r2SCAN+rVV10 predicts that the reaction Co(CO)3(NO) → Co(CO)2(NO)* + CO* at a full inhibitor layer of aniline (bound by aniline → C6H6N* + ½ H2; 5.4 per nm²), less one molecule per cell, on bare Cu(111) (1.48 nm² cell) has a Bader charge of the reacting Cu atom at the transition state of 0.10 e, a Bader charge of the reacting Co atom at the transition state of 0.63 e and a Bader charge of the reacting C atom at the transition state of 0.72 e.